Calculated properties

Calculations on an N atom (bonded to 1 Al at 1.90 Å and 3 Ga at 1.94 to 1.98 Å; 3.2 Å from the defect's centre; 1.0 Å into the Al0.25Ga0.75N from the interface at the Ga face (0001) of GaN) at an N vacancy (charge +1; 1.0 Å into the Al0.25Ga0.75N from the interface at the Ga face (0001) of GaN) in a stack of pseudomorphic Al0.25Ga0.75N on GaN(0001) with HSE06 ΔSCF (remark: atoms' shifts narrowly missed their lab check; one small model of the interface; the alloy is an ordered stand-in) yield a core-level N 1s binding-energy shift (relative to the same atom without the defect) of 0.41 eV.
Calculations on La-site Sb (SbLa) in hexagonal La2O3 (P-3m1) (charge -1, spin 1/2, about Cs symmetry, nucleus: O with 1 Sb at 2.04 Å and 3 La at 2.44 to 2.46 Å, 2.04 Å from the atom with the most spin) with HSE06 hybrid DFT (remark: this charge is never the stable one) yield a net p spin on the atom (in its PAW sphere) of 0.029 electrons.
Calculations on the complex formed by Ga-site Zr and a H interstitial defect (Zr_{Ga}–H_{i}) in β-Ga2O3 (ground-state structure at each charge state q) with r2SCAN meta-GGA (remark: not checked against measurements) yield a lowest principal value of the elastic dipole (positive if it expands the crystal) (charge 0) of 10.7 eV, a middle principal value of the elastic dipole (positive if it expands the crystal) (charge 0) of 15.0 eV and a highest principal value of the elastic dipole (positive if it expands the crystal) (charge 0) of 15.8 eV.
With r2SCAN with HSE06 band edges, we obtain for an Ar interstitial defect (Ar_{i}) in rutile GeO2 (optimal growth conditions for doping, Ar at 0 eV on a chemical-potential scale where the pure element is 0) (remark: a lower state may be missing; the guest may have taken a host atom's site; not checked against measurements) a formation energy with Fermi level at valence band top (charge +2) of 7.38 eV and a formation energy with Fermi level in mid gap of 11.14 eV.